Crystal, Symmetry, Case, Method, Volume [A^3/atom]
Sc2InGaN4, Cmmm, -, SevenNet-l3i5 (machine-learned potential), 11
FePtNi6, P4/mmm, -0.75% uniaxial strain along [001], EAM (force field), 11
rhombohedral SnCdO₃, R32, -, SevenNet-l3i5+D3(BJ) (machine-learned potential), 13
cubic Al₄VHgSe₈, F4̄3m, -, PBE, 23